Simulation summary

Ti(cyclo[CCHCHCHCHCH]) adsorbed on Si/Ti-terminated C54-TiSi2(131) (axes a < b < c) was studied in rev-vdW-DF2, where its r$_{max}$(C–C), adsorbate-internal bonds equals 1.49 angstrom.
The P$_\text{Ge}$–Bi$_\text{Ge}$ complex in diamond-cubic Ge (at the measured lattice, charge +1, spin 1/2, about Cs symmetry) was studied in PBEsol on HSE06 geometries (remark: this charge is never the stable one), where its total spin population on the Bi atoms equals 0.09 electrons, its total spin population on the Ge atoms equals 0.76 electrons and its total spin population on the P atoms equals 0.15 electrons.